B20 MnSi (P213), (001) surface, 6.7 Å film by PET-OMat-S (machine-learned potential) -> surface energy 2.06 J/m2
HfSb<sub>2</sub> (#140), (101) slab, slab thickness = 6.8 Å by DFT (PBEsol) -> surface energy 0.92 J/m2
Nb<sub>4</sub>GeSe<sub>8</sub> (#216), (001) slab, slab thickness = 15.6 Å by r2SCAN meta-GGA -> surface energy 0.25 J/m2
MgPtAgGa (F-43m), (110) surface, 8.9 Å film by MS-PBEl (remark: doubtful: it includes the strain energy of another functional's geometry) -> surface energy 0.89 J/m2